DFT results

With rev-vdW-DF2, we obtain for the loss of one H atom from adsorbed CCHC(C)CHO to the Ru(10-11) surface, leaving CCHC(C)CO* and H* (remark: not checked against measurements) a ΔE of reaction with adsorbates at infinite separation of 0.07 eV. With optB88-vdW//rev-vdW-DF2, we obtain for the loss of one H atom from adsorbed CH2C(CH)N to the Mo(111) surface, leaving CHC(CH)N* and H* (remark: not checked against measurements) a ΔE of reaction with adsorbates at infinite separation of -0.17 eV.